Simulation summary

wurtzite Al$_{0.83}$Sc$_{0.17}$N doped with 4.17% Lu on the cation sites, σ = 0, single SQS configuration, Al$_{38}$Sc$_8$Lu$_2$N$_{48}$ by HSE06 → piezoelectrically stiffened longitudinal sound velocity along the c axis 9.14 km s⁻¹
HF-mediated Si–O cleavage in the SiF$_3$-OAs(OH)$_2$ model of arsenic-doped oxide in aqueous solution, 3 additional explicit water molecules, 1 M etchant, associative mechanism by PBE0-D3(BJ)/SMD//B3LYP-D4 (remark: this method missed its lab check) → Gibbs free energy barrier at 25 °C (largest rise from the reactants or any preceding minimum) 42.0 kJ mol⁻¹, common logarithm of the transition-state theory (TST) rate per bond per second in 1 molar etchant at 25 °C 5.4
H-transfer step from adsorbed CHCHCHCHCHCO to the Rh(111) surface, CHCHCHCHCHCO* → CCHCHCHCHCO* + H* by optB88-vdW//rev-vdW-DF2 (remark: the same calculation in rev-vdW-DF2 missed its lab check) → transition-state energy relative to the adsorbed reactant 0.40 eV
Al$_5$W [P6$_3$22] by PBEsol (remark: not checked against measurements) → Schottky defect formation energy per formula unit, non-interacting defects 9.27 eV, antisite defect pair formation energy in the dilute limit, without binding energy 3.01 eV, E$_f$(V_Al + Al_i) at infinite separation 5.93 eV
N on O's site in amorphous In-Ga-Zn oxide (In:Ga:Zn = 1:1:4), at an O site originally bonded to Zn at 1.99 Å, Zn at 2.03 Å, Zn at 2.04 Å, Zn at 2.09 Å, Fermi level at the conduction band minimum, against ½N2 and ½O2 by HSE06 (remark: a learned potential made the glass; not checked against measurements, and a related check on crystals missed; a single hole may be bound too weakly; one site in one model) → ΔE$_f$ (charge 0) 4.66 eV
4H-SiC(000$\bar{1}$) with a monolayer of H (one on each outermost C atom), etch step (*Si)3CH + HCl(g) → (*Si)2CH2 + *SiCl (HCl breaking the C-Si back bond), simulation box with 0.98 nm² in-plane area by HSE06-D3(BJ)//r2SCAN+rVV10 (remark: on the hexagonally stacked one of this polytype's two terraces) → computed gap between the highest occupied and lowest unoccupied levels of the thin slab before reaction, including surface states 3.52 eV, energy of the highest occupied state of the initial slab, referenced to vacuum -4.45 eV, slab LUMO energy vs. vacuum before the reaction step -0.93 eV
Ti$_3$Al [P6$_3$/mmc], disorder due to antisite defects, degree of long-range order η = 0.00, 1 for perfect order, 0 for a random alloy by r2SCAN on PBEsol geometries → approximate Ti share of the projected DOS at the Fermi level 99 %, approximate Al share of the projected DOS at the Fermi level 1 %
ZnInGaO$_4$ [R3m], silicon on the indium site, ordered approximant, net defect charge +1 e, 1×10²⁶ defects/m³, e-ph scattering omitted by r2SCAN + T-matrix and Boltzmann transport (remark: this method missed its lab check on dopants that give free carriers; the real, disordered material conducts heat much less well) → average phonon-defect scattering rate at 0.5 THz due to the mass difference only 0.0085 ns⁻¹, average phonon-defect scattering rate at 1 THz due to the mass difference only 0.12 ns⁻¹, average phonon-defect scattering rate at 1.5 THz due to the mass difference only 0.62 ns⁻¹, average phonon-defect scattering rate at 2 THz due to the mass difference only 1.4 ns⁻¹, average phonon-defect scattering rate at 3 THz due to the mass difference only 12 ns⁻¹, average phonon-defect scattering rate at 4 THz due to the mass difference only 25 ns⁻¹
the gas-phase dissociative electron attachment e⁻ + CrOF4 → CrOF3 + F⁻ by r2SCAN-D4//ωB97X-D3(BJ) (remark: not checked against measurements; the double hybrid and the other functionals disagree) → 0 K thermochemical limit for the reaction -0.89 eV
GaN, complex of arsenic on the nitrogen site and boron on the gallium site, charge 0, atom: Ga with 3 N at 1.93 to 1.94 Å and 1 As at 2.28 Å, 2.3 Å from the defect by r2SCAN → QTAIM atomic charge of Ga in the ground state 1.39 e, Δq$_{Bader}$(Ga) relative to the pristine bulk -0.22 e
reaction of [SiO(OH)$_3$]⁻ with C$_3$H$_4$O$_4$ in water to give [Si(C$_3$H$_2$O$_4$)(OH)$_3$]⁻ and H$_2$O, ligand, in any protonation state: malonate by ωB97M-V/SMD//B3LYP-D4 with 12 explicit outer waters plus a DLPNO-CCSD(T) correction found without them (remark: not checked against measurements, and ωB97M-V/SMD's mean absolute error on binding constants is 1.8 log units) → log K value for the reaction at 25 °C 2.5
gas-phase reaction SnMe3(vinyl) → SnHMe3 + C2H2 by transition-state theory on CCSD(T)//PBE0-D3(BJ) (remark: not checked against measurements) → log10 of the high-pressure-limit rate constant in s⁻¹ at 200 °C -23.7, log10 of the high-pressure-limit rate constant in s⁻¹ at 300 °C -17.2, log10 of the high-pressure-limit rate constant in s⁻¹ at 400 °C -12.6
amorphous 1:3:6 indium-gallium-zinc oxide, O atom (bonded to 2 Ga and 2 Zn; to 2 Ga and 1 Zn without the defect; 3.01 Å from the defect) at an O vacancy (charge 0; the missing O was bonded to 1 Ga and 2 Zn; nearest metals Ga at 1.5 Å, Zn at 1.6 Å, Zn at 2.6 Å, Ga at 2.9 Å and Zn at 3.7 Å) by r2SCAN (remark: such values missed their lab check; a learned potential made the glass; includes a lasting rearrangement of the glass) → electric quadrupole coupling constant C_Q of the O-17 nucleus 1.97 MHz, asymmetry parameter η of the electric field gradient tensor 0.71
gas-phase reaction ZrF4(PMe3) → ZrF4 + PMe3 by a collision-limit estimate on ωB97M-V//PBE0-D3(BJ) (remark: not checked against measurements) → log₁₀ of the upper-bound high-pressure-limit rate coefficient in s⁻¹ at 200 °C 8.8, log₁₀ of the upper-bound high-pressure-limit rate coefficient in s⁻¹ at 300 °C 10.4, log₁₀ of the upper-bound high-pressure-limit rate coefficient in s⁻¹ at 400 °C 11.5
NH$_2$NH on Mo(110) with preadsorbed ethylbenzene (1.7 molecules/nm²), 1.75 nm² cell, PhEt: ethylbenzene by RPBE//rev-vdW-DF2 (remark: the same calculation in rev-vdW-DF2 missed its lab check on clean surfaces; the search may have missed a lower arrangement of the layer) → formation energy relative to NH$_3$(g) and H$_2$(g) 0.99 eV
clean RuAl(110) slab, Cl atom (bonded to Mo) of intact adsorbed MoCl5, at a coverage of 1.00/nm² by RPBE ΔSCF on r2SCAN+rVV10 geometries (remark: its lab check passed, but had no case like this; at best metastable, as a reacted form is lower; a charge-transfer final state, so the main line may lie higher) → chlorine 2p3/2 electron binding energy below the Fermi level after calibration against a single experimental peak 197.13 eV
GaAs, oxygen on the arsenic site, defect charge +1, carrier-phonon scattering not included by PBEsol (partly with r2SCAN force constants) + T-matrix and Boltzmann transport (remark: the same calculation in r2SCAN missed its lab check on dopants that give free carriers; the defect's scattering is probably a little low) → lattice thermal conductivity κ$_L$ (300 K, 1e17 defects/cm³) 35.8 W m-1 K-1, lattice thermal conductivity (LTC) with 1 × 10^18 defects/cm^3 at T = 300 K 35.0 W m-1 K-1, lattice thermal conductivity at 300 K for a defect concentration of 1 × 10¹⁹ cm⁻³ 30.0 W m-1 K-1, phonon thermal conductivity at 300 K and a defect density of 1 × 10²⁰ cm⁻³ 17.4 W m-1 K-1, κ$_{ph}$ (T = 300 K, n$_{def}$ = 1 × 10²¹ cm⁻³) 6.75 W m-1 K-1
M-phase (P21/c) HfO$_2$ (011) film with 8 layers of metal ions and vacuum on both sides, 1 HF adsorbed on each surface per 37 Å² cell by r2SCAN+rVV10 (remark: not checked against measurements) → average bond length d$_{avg}$ in cation layer 1 from the surface (mean of both sides of the slab) 2.077 Å, average bond length d$_{avg}$ in cation layer 2 from the surface (mean of both sides of the slab) 2.124 Å, average bond length d$_{avg}$ in cation layer 3 from the surface (mean of both sides of the slab) 2.122 Å, average bond length d$_{avg}$ in cation layer 4 from the surface (mean of both sides of the slab) 2.123 Å
amorphous In-Ga-Zn oxide (In:Ga:Zn = 2:1:3), O atom (bonded to 2 In and 2 Zn; 2.60 Å from the defect) at an O vacancy (charge +2; the missing O was bonded to 1 In, 1 Ga and 2 Zn; nearest metals Zn at 2.1 Å, Zn at 2.1 Å, In at 2.4 Å, Ga at 2.6 Å and In at 3.0 Å) by r2SCAN (remark: such values missed their lab check; a learned potential made the glass) → electric quadrupole coupling constant C_Q of the O-17 nucleus 1.45 MHz, asymmetry parameter η of the electric field gradient tensor 0.22
an O vacancy in a stack of amorphous HfO2 between W(110) electrodes with 6.2 more O per nm², 3.6 Å from the electrode's outer plane at interface 2, in the amorphous HfO2, at a site bonded to 4 Hf, 8.8×10¹³ per cm² by r2SCAN (remark: one site in one model; only its sign was checked against measurements) → change in the barrier to electrons at the gate electrode (positive when the effective work function goes up) 0.04 eV
α-Ti [P63/mmc], Co on Ti's site by RPBE (remark: the same calculation in PBEsol missed its lab check) → lowest principal value of the force dipole tensor (positive when it dilates the crystal) -6.0 eV, P$_2$, elastic dipole tensor eigenvalue with P$_1$ ≤ P$_2$ ≤ P$_3$ (positive for expansion) -4.8 eV, largest principal value of the elastic dipole tensor (positive for lattice expansion) -4.8 eV
germanium (100) surface, initially bare with p(2×2) buckled dimers, with 3.1 × 10¹⁴ Br atoms/cm² adsorbed, removal of one surface atom as GeBr2(g), periodic surface cell, 1.28 nm² in area by RPBE//r2SCAN+rVV10 (remark: not checked against measurements; an upper bound) → minimum removal energy over the sites sampled, any ligands coming from the surface 2.11 eV
bare W(110), reaction MoO2Cl2 → MoO2Cl* + Cl* at a full inhibitor layer of bis(dimethylamino)dimethylsilane (bound by SiMe2(NMe2)2 → SiC4H12N* + C2H6N*; 1.3 per nm²), 1.48 nm² cell, gas at 10 Pa by transition-state theory on rev-vdW-DF2//r2SCAN+rVV10 (remark: not checked against measurements; an upper limit; other bonds change too; with estimated vibrations) → log₁₀ of the net reaction rate per surface site (s⁻¹) at 250 °C, side reactions ignored 4.2, log₁₀ of the net reaction rate per surface site (s⁻¹) at 400 °C, side reactions ignored 4.2, log₁₀ of the net reaction rate per surface site (s⁻¹) at 550 °C, side reactions ignored 4.1
Cl-covered Si(100)-p(2×1) with all dimers doubly occupied (one Cl per dimer Si), surface Si atom (bonded to 2 Si, and to N of the adsorbate; 3.4 Å below the adsorbate-free surface's top heavy atom) beside reacted NF3 (split into N (on Si) and 3 × F (on Si)), at a coverage of 0.85/nm² by r2SCAN+rVV10 (remark: other products may be lower) → shortest Si–Si bond length 2.30 Å, length of the longest silicon–silicon bond 2.34 Å, Si(surface)-N(adsorbate) bond distance 1.61 Å